Calculated properties

At the PBE level, KCaP (P4/nmm) shows a volume of 32 Å³ per atom.